Computed values

## the reaction WOF3* → WF3* + O* on W(110)
harmonic transition-state theory on rev-vdW-DF2 results
remark: this method missed its lab check on barriers; the barrier may be too low, as DFT didn't follow the whole path
log10(k$_1$/s⁻¹), forward step, T = 200 °C: 5.6
log10(k$_1$/s⁻¹), forward step, T = 300 °C: 6.8
log10(k$_1$/s⁻¹), forward step, T = 400 °C: 7.7
log₁₀(k_−1/s⁻¹), reverse step, per site with θ = 1 for each reacting adsorbate, T = 300 °C: 2.7

## reaction of the HF$_2$⁻ anion with SiH(GeH$_3$)F–GeH$_3$ (model compound for SiGe) that cleaves the Si–Ge linkage in water, plus 3 explicit H2O, etchant conc. 1 M, proceeding associatively
ωB97M-V/SMD//B3LYP-D4 results
remark: this method missed its lab check; no saddle was found, so a constrained structure stands in for it
Gibbs energy of activation Δ‡G for TS1 measured from the isolated reactants (formation of the Si-F bond, 25 °C): 33.4 kJ mol⁻¹
ΔG‡(TS2) with respect to the separated reactants for Si–Ge bond scission at 25 °C: 46.0 kJ mol⁻¹